Computed values

Formula  Space group  Method  Remark  Mixing energy relative to Ba<sub>3</sub>GeO<sub>5</sub> and Ba<sub>3</sub>GeS<sub>5</sub> in the P-43m structure [meV per atom]
Ba3GeS2O3  R3m  hybrid DFT (HSE06)  doubtful: it includes the strain energy of another functional's geometry  26.59
Ba<sub>3</sub>GeS<sub>4</sub>O  R3m, no. 160  r2SCAN+D3(BJ)  doubtful: it includes the strain energy of another functional's geometry  -15.05